{"formula": "NiPt2Au9", "sg": "C2/m", "case": "+1.5% biaxial strain in the (001) plane", "xc": "PET-OMat-S (machine-learned potential)", "strain energy E_s [meV per atom]": 2.989, "average in-plane stress (tensile positive) [GPa]": 1.802}
{"formula": "CuZn3Te4", "sg": "P-43m", "case": "-1% biaxial strain in the (110) plane", "xc": "HSE", "strain energy E_s [meV per atom]": 1.229, "average in-plane stress (tensile positive) [GPa]": -0.723}
{"formula": "ordered Ge0.3Si0.7", "sg": "R3m", "case": "+1.5% biaxial strain in the (0001) plane", "xc": "Tersoff (force field)", "strain energy E_s [meV per atom]": 5.861, "average in-plane stress (tensile positive) [GPa]": 2.956}
{"formula": "Cd5SeTe4", "sg": "R3m", "case": "-2% biaxial strain in the (0001) plane", "xc": "Stillinger-Weber (force field)", "strain energy E_s [meV per atom]": 7.303, "average in-plane stress (tensile positive) [GPa]": -1.823}
{"formula": "rock-salt YN", "case": "+1.5% uniaxial strain along [001]", "xc": "optB88-vdW", "strain energy E_s [meV per atom]": 2.812, "uniaxial stress (tension positive) [GPa]": 4.131}
{"formula": "Ba2PbSnSe3S", "sg": "Pm", "case": "+2% uniaxial strain along [001]", "xc": "PET-OMat-S (machine-learned potential)", "strain energy E_s [meV per atom]": 0.977, "uniaxial stress (tension positive) [GPa]": 0.444}
{"formula": "Y2AlN3", "sg": "Immm", "case": "+1.6% biaxial strain in the (010) plane", "xc": "PET-OMat-S (machine-learned potential)", "strain energy E_s [meV per atom]": 6.658, "average in-plane stress (tensile positive) [GPa]": 4.924}
{"formula": "YCd2SbO6", "sg": "R3", "case": "+2.25% shear strain between [0001] and [11-20]", "xc": "GGA-PBEsol", "strain energy E_s [meV per atom]": 1.463, "τ [GPa]": 1.594}
{"formula": "Cs2HfCl4Br2", "sg": "C2/m", "case": "+3% biaxial strain in the (100) plane, other dimensions held", "xc": "GGA-PBEsol", "strain energy E_s [meV per atom]": 3.912, "average in-plane stress (tensile positive) [GPa]": 0.568}
{"formula": "Ca3Cd2Cu2As4", "sg": "P-3m1", "case": "-1.5% biaxial strain in the (11-20) plane", "xc": "r²SCAN", "strain energy E_s [meV per atom]": 3.979, "average in-plane stress (tensile positive) [GPa]": -2.003}
{"formula": "FePd2Cu", "sg": "P4/mmm", "case": "+0.75% uniaxial strain along [001]", "xc": "EAM (force field)", "strain energy E_s [meV per atom]": 0.128, "uniaxial stress (tension positive) [GPa]": 0.426}
{"formula": "Al3AsSb2", "sg": "I-4m2", "case": "+3% uniaxial strain along [001]", "xc": "PET-OMat-S+D3(BJ) (machine-learned potential)", "strain energy E_s [meV per atom]": 4.205, "uniaxial stress (tension positive) [GPa]": 1.732}
{"formula": "ordered In0.25Ga0.75Te0.5S0.5", "sg": "P3m1", "case": "+3.38% shear strain between [1-100] and [11-20]", "xc": "optPBE-vdW", "strain energy E_s [meV per atom]": 2.100, "τ [GPa]": 0.756}
{"formula": "MgCd2O3", "sg": "P-3m1", "case": "+1.5% biaxial strain in the (0001) plane, other dimensions held", "xc": "PET-OMat-S (machine-learned potential)", "strain energy E_s [meV per atom]": 4.862, "average in-plane stress (tensile positive) [GPa]": 4.093}
{"formula": "NiAs-type IrSn", "sg": "P63/mmc", "case": "+1% biaxial strain in the (11-20) plane", "xc": "MACE-MPA-0 (machine-learned potential)", "strain energy E_s [meV per atom]": 2.517, "average in-plane stress (tensile positive) [GPa]": 1.985}
{"formula": "LuCoH6", "sg": "R-3m", "case": "+0.75% biaxial strain in the (0001) plane", "xc": "PET-OMAD-S+D3(BJ) (machine-learned potential)", "strain energy E_s [meV per atom]": 0.917, "average in-plane stress (tensile positive) [GPa]": 2.657}
{"formula": "LiO", "sg": "C2/m", "case": "-3.6% uniaxial strain along [010]", "xc": "PET-OMat-S+D3(BJ) (machine-learned potential)", "strain energy E_s [meV per atom]": 3.549, "uniaxial stress (tension positive) [GPa]": -3.341}
{"formula": "SnSiO4", "sg": "Cmmm", "case": "+2% biaxial strain in the (010) plane", "xc": "MACE-MPA-0 (machine-learned potential)", "strain energy E_s [meV per atom]": 16.50, "average in-plane stress (tensile positive) [GPa]": 12.34}
{"formula": "ZnIn4N4S", "sg": "R3m", "case": "+2% biaxial strain in the (0001) plane", "xc": "GGA-PBEsol", "strain energy E_s [meV per atom]": 9.597, "average in-plane stress (tensile positive) [GPa]": 4.641}
{"formula": "CsK2InCl6", "sg": "R3", "case": "+2% biaxial strain in the (0001) plane, other dimensions held", "xc": "GGA-PBEsol", "strain energy E_s [meV per atom]": 3.159, "average in-plane stress (tensile positive) [GPa]": 0.711}
{"formula": "ordered Ga0.75Al0.25P0.5As0.5", "sg": "P3m1", "case": "+1.6% uniaxial strain along [1-100]", "xc": "MACE-MPA-0 (machine-learned potential)", "strain energy E_s [meV per atom]": 1.807, "uniaxial stress (tension positive) [GPa]": 1.632}
{"formula": "8H-SiC", "case": "-0.5% biaxial strain in the (0001) plane", "xc": "GGA-PBEsol", "strain energy E_s [meV per atom]": 1.002, "average in-plane stress (tensile positive) [GPa]": -3.040}
{"formula": "ordered Hf0.5Ti0.5S2", "sg": "P-3m1", "case": "+3.6% biaxial strain in the (0001) plane, other dimensions held", "xc": "r²SCAN+D3(BJ)", "strain energy E_s [meV per atom]": 27.67, "average in-plane stress (tensile positive) [GPa]": 5.755}
{"formula": "Ti3TaNb2W3Al3", "sg": "Imm2", "case": "-1% biaxial strain in the (001) plane", "xc": "PET-OMat-S+D3(BJ) (machine-learned potential)", "strain energy E_s [meV per atom]": 1.340, "average in-plane stress (tensile positive) [GPa]": -1.298}
{"formula": "C", "sg": "Fd-3m", "case": "-1% uniaxial strain along [110]", "xc": "GFN1-xTB (tight binding)", "strain energy E_s [meV per atom]": 2.118, "uniaxial stress (tension positive) [GPa]": -12.27}
{"formula": "tetragonal PtS", "case": "-3% biaxial strain in the (100) plane", "xc": "PET-MAD-S 1.6 (machine-learned potential)", "strain energy E_s [meV per atom]": 31.08, "average in-plane stress (tensile positive) [GPa]": -9.397}
{"formula": "Ga2AlN3", "sg": "I-4m2", "case": "-0.75% biaxial strain in the (110) plane", "xc": "r²SCAN", "strain energy E_s [meV per atom]": 1.231, "average in-plane stress (tensile positive) [GPa]": -2.173}
{"formula": "SrTiF6", "sg": "R-3m", "case": "-2.25% biaxial strain in the (0001) plane, other dimensions held", "xc": "GGA-PBEsol", "strain energy E_s [meV per atom]": 6.980, "average in-plane stress (tensile positive) [GPa]": -4.211}
{"formula": "Ca4ZnO5", "sg": "I4", "case": "+1.8% shear strain between [001] and [110]", "xc": "MACE-MPA-0+D3(BJ) (machine-learned potential)", "strain energy E_s [meV per atom]": 0.913, "τ [GPa]": 1.254}
{"formula": "MgNaAgSnS4", "sg": "I-4", "case": "+2.4% uniaxial strain along [001], other dimensions held", "xc": "GGA-PBEsol", "strain energy E_s [meV per atom]": 2.340, "uniaxial stress (tension positive) [GPa]": 1.272}
{"formula": "Sc3Co2Ga", "sg": "P4/mmm", "case": "-3.6% uniaxial strain along [001]", "xc": "r²SCAN", "remark": "doubtful", "strain energy E_s [meV per atom]": 7.715}
{"formula": "rock-salt SrO", "sg": "Fm-3m", "case": "+1.2% shear strain between [001] and [110]", "xc": "GGA-PBEsol", "strain energy E_s [meV per atom]": 0.413, "τ [GPa]": 0.648}